HSE06 predicts that a vacancy on the Zn sublattice of ZnTe (No. 216) (q = -2) (remark: a lower structure may have been missed; this charge state may not be the stable one) has a distance of the 4 nearest-neighbour Te atoms from the vacant lattice site of 2.50 Å.